Computed values

Pt3TiS4Se4 in P3m1, No. 156, at p = 1 GPa by BEEF-vdW → electronic density of states near the Fermi level (within about 0.4 eV) 0.298 states/eV per atom
4Hb-TaSe2 in P63/mmc, No. 194, (10-10)-plane biaxial strain: -1.2% by r2SCAN+D3(BJ) → electronic density of states near the Fermi level (within about 0.4 eV) 0.525 states/eV per atom, strain energy per atom 2.396 meV atom⁻¹, average in-plane stress (tensile positive) -1.374 GPa
Ir2Rh4Al3Ga3 in Pmmm, +1.6% uniaxial strain along [100] by DFT-PBEsol (remark: doubtful: the average over energy may be far from the value at the Fermi level itself, and can even change the other way) → electronic density of states near the Fermi level (within about 0.4 eV) 0.352 states/eV per atom
Au3CuNi2Pt6Ir4 in P1, No. 1, at p = 6 GPa by BEEF-vdW → electronic density of states near the Fermi level (within about 0.4 eV) 1.204 states/eV per atom
Rh4Y3CeP4 in C2, No. 5, under biaxial strain of +2% in the (001) plane, other dimensions fixed by r2SCAN+rVV10 (remark: doubtful: the average over energy may be far from the value at the Fermi level itself, and can even change the other way) → electronic density of states near the Fermi level (within about 0.4 eV) 0.914 states/eV per atom
Co5Cu2Ag7 in P4/mmm by DFT (r2SCAN) → electronic density of states near the Fermi level (within about 0.4 eV) 0.491 states/eV per atom, spin polarisation near the Fermi level -53.18 %, maximum spin magnetic moment on a single atom 2.033 μ_B
BiIn2Au8 in P-1, No. 2, (100)-plane biaxial strain: +0.8% by DFT-PBEsol → electronic density of states near the Fermi level (within about 0.4 eV) 0.320 states/eV per atom, strain energy per atom 0.724 meV atom⁻¹, average in-plane stress (tensile positive) 0.764 GPa
In8CuAgNi2 in P422, No. 89 by hybrid DFT (HSE06) → electronic density of states near the Fermi level (within about 0.4 eV) 0.369 states/eV per atom
Ta2Sr3O3S4 in P63, No. 173 by DFT (LDA) → electronic density of states near the Fermi level (within about 0.4 eV) 0.282 states/eV per atom
Ta2RhAuCo2Cd2 in P-4m2, +3% biaxial strain in the (110) plane, other dimensions held by DFT-PBEsol → electronic density of states near the Fermi level (within about 0.4 eV) 0.674 states/eV per atom, spin polarisation near the Fermi level -1.16 %, maximum spin magnetic moment on a single atom 1.131 μ_B, strain energy per atom 34.66 meV atom⁻¹, average in-plane stress (tensile positive) 11.55 GPa
Mo3HfS6Te2 in P3m1, No. 156 by rev-vdW-DF2 → electronic density of states near the Fermi level (within about 0.4 eV) 0.198 states/eV per atom
GaW3C2 in P63/mmc, No. 194 by revTPSS → electronic density of states near the Fermi level (within about 0.4 eV) 0.597 states/eV per atom